First-principles data

crystal	system	method	remark	average effective coordination number of Si	average nearest-neighbor bond length of Si [angstrom]	mean QTAIM charge of Si [e]	mean bond-vector change far from the dopant atoms [angstrom]
freestanding ZrO2 membrane with (010) faces and 6 cation layers, derived from the polar oIII polymorph (Pca2_1)	c-axis polarization, (2×1) surface cell, unpassivated, 1 Si on Zr sites in a 54 Å² cell, dopants in the second cation layer	r2SCAN+rVV10	not checked against measurements	5.9	1.818	3.23	0.03
m-HfO2 (111) slab in vacuum (P21/c, 6 cation layers)	bare, Si_Hf doping, 1 per 49 Å² cell, dopants in the topmost cation layer	r2SCAN+rVV10	not checked against measurements	3.9	1.645	3.19	0.02
unsupported 6-cation-layer slab model of the rutile (P42/mnm) GeO2 (110) surface	p(2×1), clean surfaces, 1 Si on Ge sites per 36 Å², dopants in the central layers	r2SCAN+rVV10	not checked against measurements	6.0	1.814	3.26	0.01